{"compound": "polar Pca2₁ Hf₀.₅Zr₀.₅O₂ with cation-site fractions of 6.25% Sc and 6.25% P", "system": "unstressed, disorder represented by a single Hf₁₄Zr₁₄Sc₂P₂O₆₄ quasirandom cell", "method": "DFT-HSE06", "remark": "not checked against measurements; uncertain, as one strain is very soft", "Hill-averaged bulk modulus [GPa]": 181, "Hill shear modulus, GH [GPa]": 81}